Simulation summary

When an In atom (neighbours O at 2.03, 2.16, 2.22 and 2.32 Å; H at 1.89 and 2.45 Å; nearest metal In at 3.13 Å; 1.89 Å from the defect) at an O vacancy holding two H (charge 0; as two H on metals; the missing O was bonded to 2 In and 1 Zn; nearest metals In at 2.0 Å, In at 2.4 Å, Zn at 3.2 Å, Ga at 3.3 Å and Ga at 3.6 Å) in amorphous form of InGaZnO4 is calculated with r2SCAN ΔSCF (remark: not checked against measurements; a learned potential made the glass), the core-level In 3d binding-energy shift (relative to its element's mean in the defect-free film) is 0.06 eV.